DFT results

At the RPA@r2SCAN level, Al₂PN [#123] shows a mixing energy relative to AlN and AlP in the Fm3̄m structure of 629.9 meV atom⁻¹.

According to r2SCAN, Al₄PN₃ [#221] (remark: doubtful: the cell and its end members may not have kept one structure) has a mixing energy relative to AlN and AlP in the Fm3̄m structure of 587.5 meV atom⁻¹.